formula & space group & functional & remark & result \\
\hline
silver scandium titanium selenide Ag$_{3}$Sc$_{3}$TiSe$_{8}$ & R-3m, no. 166 & DFT (r2SCAN) & - & C$_{11}$ 111 GPa; C$_{12}$ 37.1 GPa; C$_{13}$ 41.1 GPa; C$_{33}$ 77.9 GPa; C$_{44}$ 5.4 GPa; C$_{14}$ -3.7 GPa \\
magnesium vanadium chloride Mg$_{3}$VCl$_{8}$ & R-3m, no. 166 & r2SCAN+U+rVV10 shifted to the HSE06 gap & - & photon energy at which the direct absorption coefficient reaches 1 μm⁻¹ 5.60 eV; computed onset–gap separation (E$_{onset}$ − E$_{gap}$) 1.10 eV; photon energy at which the direct absorption coefficient reaches 10 μm⁻¹ 7.22 eV; α$_{direct}$ at λ = 589 nm 0.00 per μm; theoretical maximum power conversion efficiency of a 0.5 μm thick solar cell from direct absorption 0.0 % \\
YMn6AlGe5 & P-6m2 & DFT (r2SCAN) & - & electronic DOS at the Fermi energy 0.48 per eV per atom \\
Nb-Pd-Al compound NbPd$_{9}$Al$_{2}$ & P4/mmm, no. 123 & DFT (r2SCAN) & - & interband contribution to ε$_{2}$ at 3 eV 17; interband contribution to ε$_{2}$ at 5 eV 6.2 \\
Ni-Cu compound NiCu$_{5}$ & Amm2, no. 38 & DFT (r2SCAN) & - & interband contribution to ε$_{2}$ at 0.5 eV 49; interband contribution to ε$_{2}$ at 0.75 eV 40; interband contribution to ε$_{2}$ at 1 eV 32; interband contribution to ε$_{2}$ at 1.25 eV 26; interband contribution to ε$_{2}$ at 1.5 eV 21; interband contribution to ε$_{2}$ at 2 eV 16 \\
O3-NaRhO2 & R-3m & DFT (r2SCAN) & - & mean Na Bader volume 7.4 Å^3; mean Rh Bader volume 12.4 Å^3; mean O Bader volume 11.6 Å^3 \\
Ce-Ir-Pb compound Ce$_{2}$Ir$_{2}$Pb & P4/mbm, no. 127 & DFT (r2SCAN) & - & product of resistivity and electron mean free path along the least favourable axis 19.8 ×10⁻¹⁶ Ω m² \\
SrTiO3 & P4mm & DFT (r2SCAN) & - & principal EFG component V$_{zz}$ at the Sr site -0.006 ×10²¹ V/m²; η of the EFG at Sr 0.00; absolute value of eQV_zz/h at the strontium nucleus 0.046 MHz; highest Sr NQR frequency 0.008 MHz; principal EFG component V$_{zz}$ at the Ti site 0.28 ×10²¹ V/m²; η of the EFG at Ti 0.00 \\
Ba-Ag-Ga compound Ba$_{2}$Ag$_{5}$Ga$_{5}$ & Amm2, no. 38 & DFT (r2SCAN) & - & C$_{11}$ 87.0 GPa; C$_{12}$ 41.0 GPa; C$_{13}$ 41.4 GPa; C$_{22}$ 82.1 GPa; C$_{23}$ 44.6 GPa; C$_{33}$ 92.4 GPa \\
cesium rubidium hafnium bromide CsRb$_{2}$HfBr$_{8}$ & P2/m, no. 10 & r2SCAN+rVV10 & - & Re(ε) at 633 nm 2.7; ε$_{2}$ at 633 nm 0.07 \\
B$_{2}$O$_{6}$Pu & C2, no. 5 & r2SCAN+rVV10 & - & Pu 6d orbital occupancy per atom 1.5; Pu 6d-band center vs. VBM (occupied states) -3.58 eV; Pu 5f orbital occupancy per atom 4.8; Pu 5f-band center vs. VBM (occupied states) -1.55 eV; B 2p orbital occupancy per atom 1.1; B 2p-band center vs. VBM (occupied states) -5.15 eV \\
zirconium indium sulfide Zr$_{5}$In$_{3}$S & P6$_{3}$/mcm, no. 193 & DFT (r2SCAN) & metallic, and in good metals electrons carry most of the heat & bulk-to-shear modulus ratio 1.59; longitudinal sound velocity v$_{L}$ 5.35 km/s; shear-wave speed c$_{s}$ 3.13 km/s; mean sound velocity v$_{m}$ 3.47 km/s; Debye characteristic temperature 372 K; minimum lattice thermal conductivity 0.84 W/mK \\